According to optB88-vdW//rev-vdW-DF2, the surface reaction CO$_{2}$* → CO* + O* on NiSi (111), Ni/Si-terminated, carrying 8.6 CO per nm² beforehand (surface cell area 1.16 nm²) (remark: the same calculation in rev-vdW-DF2 missed its lab check on clean surfaces' barriers; the layer rearranges into a higher form than its reference, and a lower one may exist) has an E$_{a}$ from the adsorbed reactant of 0.34 eV.

According to HSE06, a nitrogen–aluminum divacancy (V$_{\mathrm{N}}$–V$_{\mathrm{Al}}$) in AlN (total magnetization (μB): 1 for q = +3, 0 for q = +2, metastable minimum for q = +2) (remark: the spin is unsure; may be a broken-symmetry spin state) has a ΔQ (+3/+2) of 1.35 amu^½ Å and a ΔR$_{max}$ between charge states +3 and +2 of 0.18 angstrom.